crystal & space group & method & volume per atom [Å3/atom] \\
\hline
InGa$_4$N$_4$Sb & Cm & r²SCAN & 15 \\